Calculated properties

Calculations on the lanthanum cobalt oxide La2CoO4 [I4/mmm, tetragonal] (ε_biax = +2% in the (001) plane) with LAK yield a net spin moment of 0.37 μB/atom.